Sn2Nb2O5 (space group P21/c) / r²SCAN+rVV10 / ΔEf: -2.21 eV/atom
Li14MgF16 (space group I4/mmm), (100) facet / r²SCAN / γ_surf: 0.47 J/m²
LaMn2SiC (space group Cmcm), (041) facet / r²SCAN / γ_surf: 1.54 J/m²
GaV2O5 (space group P-1) / r²SCAN+U / net magnetization: 0.00 μ_B/atom
SrW4Ge (space group P21/m) / r²SCAN / ρ_calc: 11.88 g/cm^3 / energy above the lowest-energy combination of other phases: 93 meV atom⁻¹ / cohesive energy per atom: 6.40 eV/atom / DOS at EF: 0.40 per eV per atom
Zn2Ni2O5 (space group P-1) / r²SCAN+U / ΔEf: -1.27 eV/atom
Ba2HfTiS6 (space group P21/c) / r²SCAN+rVV10 / net magnetization: 0.00 μ_B/atom
FeGeTe3 (space group Pmn21) / r²SCAN+rVV10 / ρ_calc: 7.13 g/cm^3 / energy above the lowest-energy combination of other phases: 46 meV atom⁻¹ / cohesive energy per atom: 3.34 eV/atom / DOS at EF: 0.02 per eV per atom